formula  space group  system  theory  remark  iron–silicon distance for the 3 closest silicon neighbors [Å]  radial force constant k_r between Fe and each of its 3 nearest Si neighbours [eV/Å²]  Fe–Si distance (4th nearest Si atom) [Å]  Fe–Si stretching force constant for the 4th nearest Si atom [eV/Å²]  iron–germanium distance for the 3 closest germanium neighbors [Å]  radial force constant k_r between Fe and each of its 3 nearest Ge neighbours [eV/Å²]
zinc-blende GeSi  F-43m  Fe_i, ordered structure, charge state +1, 3 unpaired electrons  r2SCAN  rough, as its electronic state depends on the k-points  2.44  3.0  2.47  3.3  2.76  1.1